Ba2ZrNbO6 in Fm-3m
functional: PBE
remark: doubtful
D(E) averaged from about 0.4 eV below to about 0.4 eV above EF: 0.213 states/eV per atom

TaWS3Te in P3m1, neutral S interstitial, 24-atom cell, from the pure elements
functional: rev-vdW-DF2
defect formation energy: 3.30 eV

BN in P-6m2, nanosheet, 2-layer-thick film
functional: r2SCAN+rVV10
remark: doubtful
electron affinity (EA): 1.06 eV
experimental value: BN (cubic, F-43m): electron affinity = -0.3 eV

CdAlGaTe4 in I-4
functional: LDA
ΔEf: -0.40 eV per atom